BaSrMgAsP in Cmc21, (100) surface, ending in BaSrMgAsP over BaSrMgAsP, from the bulk band edges; HSE; ionization energy 3.95 eV